{"compound": "Ge2InSbTe5", "space_group": "P3m1, #156", "system": "neutral germanium vacancy defect (Vac(Ge)) (site 2 of 2), 36 atoms per supercell", "method": "optB88-vdW", "remark": "doubtful: the average over energy may be far from the value at the Fermi level itself, and can even change the other way", "D(E) averaged from about 0.4 eV below to about 0.4 eV above EF [states/eV per atom]": 0.345}